Computed values

B3 Be3 Mg1 O18 P3 Ti1 (space group P-6c2) by hybrid DFT (HSE06) → volume 10.4 Å³ per atom